LAK with a full core hole on r2SCAN geometries gives an O atom (neighbours In at 2.06 Å (which has 6 O), In at 2.07 Å (6 O), In at 2.20 Å (6 O)) in amorphous In-Zn-O with In:Zn = 5:1 (non-defective cell, melt-quench realization 3, spectrum broadened by 1 eV, photon energies calibrated using the experimental ZnO peak) (remark: not checked against measurements; a learned potential made the glass) a X-ray absorption cross-section σ at O K-edge peak 1 of 2 of 0.96 Mb and an O K-edge XANES peak height (absolute cross section, 2nd of 2 peaks) of 0.73 Mb. RPBE on r2SCAN+rVV10 geometries gives a shorted FeCAP made of (111)-oriented Pca21 HfO2 and Ru(0001) electrodes (6 cation planes thick, hcp Ru strained to fit the film, abrupt single-domain model, polarization counted from cubic fluorite, with 1/2 N added for each outermost cation at its top interface, at the bottom electrode) (remark: the same calculation in r2SCAN+rVV10 missed its lab check; includes any change in the interface's bonding) a change in electron Schottky barrier height on polarization reversal (P away from minus toward the electrode) of -0.13 eV. DFT-r2SCAN gives Cl on O's site next to Ga on Al's site in α-Al2O3 in R-3c (charge +1, atom: Ga with 5 O at 1.82 to 2.16 Å and 1 Cl at 2.30 Å, part of the defect) a QTAIM atomic charge of Ga in the ground state of 1.95 e. DFT-r2SCAN gives an O atom (bonded to 2 Ga and 1 Zn; 2.80 Å from the defect) at an O vacancy (charge +2; the missing O was bonded to 2 Ga and 1 Zn; nearest metals Ga at 1.6 Å, Ga at 2.4 Å, Zn at 2.8 Å, Ga at 3.4 Å and Ga at 3.6 Å) in amorphous Ga-Zn-O with Ga:Zn = 5:1 (remark: not checked against measurements; a learned potential made the glass; without the cell's charged background, about 0.2 eV higher per unit of positive charge; with the core hole its sign may differ) an initial-state ΔBE(O 1s) vs. the O mean in the defect-free film of 0.10 eV and an O 1s BE shift (initial state only, same atom, defective minus pristine) of 0.14 eV. DFT-r2SCAN gives an O atom (bonded to 1 In and 2 Zn; 3.06 Å from the defect) at interstitial H (charge -1; as H on metal; nearest metals Ga at 1.6 Å, Zn at 1.8 Å, In at 2.5 Å, Zn at 2.7 Å and Ga at 3.1 Å) in amorphous InGaZnO_x (In/Ga/Zn molar ratio 4/1/1) (remark: not checked against measurements; a learned potential made the glass; usually not the lowest form at this charge; includes a lasting rearrangement of the glass; without the cell's charged background, about 0.2 eV higher per unit of positive charge; with the core hole its sign may differ) an initial-state ΔBE(O 1s) vs. the O mean in the defect-free film of -0.52 eV and an O 1s BE shift (initial state only, same atom, defective minus pristine) of 0.12 eV. LAK on r2SCAN geometries gives a Ga atom (neighbours O at 1.89, 1.90, 1.92, 2.04 and 2.08 Å; nearest metal Ga at 2.88 Å; 5.21 Å from the defect) at an O vacancy holding one H (charge 0; as H on metal; the missing O was bonded to 1 In and 2 Ga; nearest metals Ga at 1.7 Å, In at 2.2 Å, Ga at 2.8 Å, Ga at 2.8 Å and Ga at 3.3 Å) in amorphous In-Ga-Zn oxide (In:Ga:Zn = 1:3:2) (remark: not checked against measurements; a learned potential made the glass; the isotropic part lacks core polarization; this form is never the stable one in HSE06) a ⁶⁹Ga isotropic hyperfine coupling constant of 44.1 MHz, a gallium-69 principal hyperfine value of least magnitude of 35.3 MHz, an intermediate-magnitude ⁶⁹Ga A-tensor principal component of 37.0 MHz and a principal value of A(⁶⁹Ga) with the largest magnitude of 59.9 MHz. B2GP-PLYP-D3(BJ)//ωB97X-D3(BJ) gives the gas-phase dissociative ionization e⁻ + Pt(CO)2(NCMe) → Pt(CO)2⁺ + MeCN + 2 e⁻ (NCMe: acetonitrile) (remark: not checked against measurements) a thermodynamic energy threshold E_thr at 0 K of 9.62 eV. rev-vdW-DF2 predicts that WF6(ads) on clean Nb(110) (associative (non-dissociative) adsorption at 0.81 nm⁻²) (remark: partly dissociated, with a bond stretched by over 18%; at best metastable, as a reacted form is lower in r2SCAN+rVV10) has a minimum W-Nb distance between adsorbate W and surface Nb of 2.83 Å.